Computed values

| Crystal | Functional | Remark | log10 of the backward rate constant in site⁻¹ s⁻¹ at 300 °C and unit coverages |
|---|---|---|---|
| the reaction Mo((CH3)3CN)2(N(CH3)2)* → Mo((CH3)3CN)(N(CH3)2)* + (CH3)3CN* on Mo(321) | harmonic transition-state theory on optB88-vdW//rev-vdW-DF2 | the same calculation in rev-vdW-DF2 missed its lab check on barriers; a ligand is bound by another atom than usual | 0.4 |